We ran r²SCAN ΔSCF on r²SCAN+rVV10 geometries on a Br atom (bonded to Hf; one of 3 alike) of intact adsorbed HfBr4 on a-Al2O3 (7.2 OH/nm²) (adsorbate coverage of 0.90 per nm²) (remark: not checked against measurements; one small patch, and a learned potential made the glass; the surface is metastable, as it has a lower form; a bond of the surface opens) and found that its Br 3d5/2 binding energy minus that of Br bonded to Hf in gaseous HfBr4 is -3.02 eV, its ΔBE_initial(Br 3d5/2) vs. Br bonded to Hf in HfBr4(g) is -2.18 eV and its screening term in ΔE_B(Br 3d5/2) relative to Hf-bound Br in HfBr4(g) is -0.84 eV.
We ran r²SCAN ΔSCF on r²SCAN+rVV10 geometries on a Br atom (bonded to Hf, and to 3 Ru of the surface; one of 2 alike) of intact adsorbed HfBr4 on Ru(0001), with a quarter layer of O in hcp hollows (2×2) (coverage 0.99 per nm²) (remark: not checked against measurements; partly dissociated, with a bond stretched by over 18%; a bond of the surface opens) and found that its Br 3d5/2 XPS chemical shift referenced to Br bonded to Hf in the free HfBr4 molecule after addition of the adsorbate-free surface's work function is -1.61 eV, its initial-state Br 3d5/2 chemical shift referenced to Hf-bonded Br in the free HfBr4 molecule, after adding the surface's pre-adsorption work function is 1.15 eV and its core-hole screening part of the Br 3d5/2 CLS relative to Br bonded to Hf in an isolated HfBr4 molecule, with the pre-adsorption surface work function added to the binding energy is -2.76 eV.